First-principles data

| Crystal | Symmetry | System | observed | Functional | Remark | Result |
|---|---|---|---|---|---|---|
| O3-lithium cobalt dioxide(11$\bar{2}$0) surface | - | 7.0 Å thick film | - | DFT-PBEsol | - | mean nearest-neighbour distance 1.896 Å; slab thickness between the outermost nuclei 5.484 Å; shortest interatomic distance 1.838 Å |
| Pt2Mo-type VNi$_2$ | Immm | - | - | DFT-PBEsol | - | density of states within about 0.2 eV of the Fermi energy 0.855 states/eV per atom; average electron speed at the Fermi level 3.479 10⁵ m/s |
| wurtzite gallium monophosphide(11$\bar{2}$0) surface | - | 7.8 Å thick film | GaP (F-43m): surface energy 0.94 J/m² ((110) face, fracture energy, fracture experiments) | PBEsol+D3(BJ) | - | surface energy σ 1.04 J/m^2 |
| Ga$_6$AsP$_3$Sb$_2$ | P1 | - | - | DFT-PBEsol | - | average distance from P to its 4 nearest neighbors 2.380 Å |
| Si2CGe | R3m | neutral Ge-on-C antisite (site 1 of 2), 32-atom cell | - | DFT (LDA) | - | density of states within about 0.4 eV of the Fermi energy 0.206 states/eV per atom |
| ScAlGa$_2$O$_6$ | Cm | - | - | MACE-MPA-0 (machine-learned potential) | - | K$_0$ 136 GPa |
| Cd3Hg2S4Se | R3m | - | - | DFT-PBE | - | unit cell dimension a 4.249 Å; c lattice constant 51.96 Å; D$_{calc}$ 5.798 g/cc; mean nearest-neighbour distance 2.583 Å; shortest interatomic distance 2.564 Å |
| rock-salt TiN | Fm-3m | (001) surface, 6.3 Å film | TiN (Fm-3m): work function 3.74 eV | vdW-DF-C09 | - | work function Φ 2.95 eV |
| W$_3$TaMo$_2$B$_2$P$_2$ | Pm | - | - | TPSS | doubtful: it includes the strain energy of another functional's geometry | heat of formation -0.30 eV atom⁻¹ |
| tetragonal rutile vanadium(IV) oxide(100) surface | - | 11.3 Å thick film | - | DFT-PBE | - | net magnetic moment μ 0.33 μ_B/atom |
| HfTi$_3$N$_4$(010) surface | C2/m | 7.7 Å thick film | - | DFT-PBE | - | work function Φ 3.16 eV |
| CaI2 | Pnnm | neutral H interstitial, 24-atom cell | - | DFT (LDA) | - | total spin magnetic moment of the cell 1 μ_B; largest atomic spin magnetic moment 0.148 μ_B |
| Co$_2$SbAsSe$_2$(001) surface | P2$_1$ | 5.8 Å thick film | - | DFT-PBEsol | - | surface energy σ 0.88 J/m^2 |
| InGaAsSb(11$\bar{2}$0) surface | R3m | 6.6 Å thick film | - | PBEsol+D3 | - | VBM depth below vacuum 4.74 eV |
| α-Bi$_2$Pd(010) surface | C2/m | 6.5 Å thick film | bulk Bi2Pd (α, C2/m): band gap 0 eV (a metal, no gap) | PW91 | - | calculated energy band gap 0.00 eV |
| NiSi (nickel monosilicide) | - | slab cut parallel to the (100) plane, approximately 8 Å thick, with Ge on the outermost Si sites | - | DFT-PBE | - | density of states within about 0.2 eV of the Fermi energy 0.558 states/eV per atom |